Calculated properties

formula, space group, method, remark, piezoelectric stress constant (e31) [C/m2], piezoelectric stress constant (e32) [C/m2], piezoelectric stress constant (e33) [C/m2], piezoelectric stress constant (e35) [C/m2]
monoclinic Cs2Hg3I8, "Cm, #8", r2SCAN+rVV10 and r2SCAN, signs depend on the cell's orientation, 0.14, 0.07, 0.27, 0.04